$\mathrm{Al_{Cr}}$ in 2H-CrS$_{2}$ (sublattice concentration 1/8) was studied in HSE06 (remark: doubtful: it includes the strain energy of another functional's geometry), where its energy of substitution equals -1.6 eV. The (0001) surface of Mg2Sc2Ag3 (R-3m) (14.2 Å film) was studied in BLYP (remark: doubtful: it includes the strain energy of another functional's geometry), where its specific surface energy equals 0.5 J/m². Neutral $\mathrm{Va_{Se}}$ (next to 3 Cd and 1 Mg) in Mg$_{2}$Cd$_{2}$Se$_{3}$Te (Cm, monoclinic) (32-atom supercell, referenced to the pure elements) was studied in GAM (remark: doubtful: it includes the strain energy of another functional's geometry), where its ΔE$_{f}$ equals 2.3 eV. Within LDA, $\mathrm{Cd_{Al}}$ (site 1 of 2) in gallium aluminum phosphide (Ga$_{2}$AlP$_{3}$) (Pm, monoclinic) (sublattice concentration 1/4) (remark: doubtful: it includes the strain energy of another functional's geometry) is found to have an energy of substitution of 2.0 eV. Within r²SCAN, the (010) surface of AgTeI (C2/m) (4.2 Å film) is found to have an EA of 5.0 eV. Within BEEF-vdW, the (110) surface of LiZrPtGa (F-43m) (8.9 Å film) (remark: doubtful: it includes the strain energy of another functional's geometry) is found to have a specific surface energy of 1.6 J/m². The (100) surface of CoPdNi2 (I-4m2) (5.4 Å film) was studied in rMS-RPBEl, where its net magnetic moment μ equals 1.0 μ_B/atom. A (010) slab of InGa$_{2}$As$_{2}$Sb (Cm, monoclinic) (4.2-Å-thick slab) was studied in WC, where its calculated E$_{g}$^dir equals 1.658 eV. A (10$\bar{1}$0) slab of intermetallic Sc$_{2}$AuAl$_{3}$ (P6$_{3}$/mmc, hexagonal) (13.9-Å-thick slab) was studied in PBEsol, where its specific surface energy equals 1.4 J/m². Within HSE06, strontium osmium oxide (Sr$_{3}$OsO$_{6}$) (P$\bar{1}$, triclinic) is found to have a N(E) within ~0.4 eV of E$_{F}$ of 0.028 states/eV per atom, a spin polarization ratio near the Fermi energy of 99.98 % and a largest atomic spin magnetic moment of 1.087 μ_B. Within vdW-DF, calcium silver silicide (CaAg$_{2}$Si$_{2}$) (Fmmm, orthorhombic) is found to have a N(E) within ~0.4 eV of E$_{F}$ of 0.288 states/eV per atom. barium strontium telluride (BaSr$_{2}$Te$_{3}$) (C2/c, monoclinic) was studied in PBEsol, where its volume equals 38 Å³/atom.